Simulation summary

r2SCAN gives rock-salt SrSe an isotropic Poisson's ratio of 0.227, an elastic constant C12 of 15.5 GPa, an elastic constant C13 of 15.5 GPa, an elastic constant C44 of 23.1 GPa and an elastic constant C66 of 23.1 GPa.